Within PET-OMAD-S (machine-learned potential), ordered Mo₀.₅W₀.₅Pt₂ (#12) is found to have a mixing energy relative to WPt₂ and MoPt₂ in the Immm structure of -0.047 meV atom⁻¹.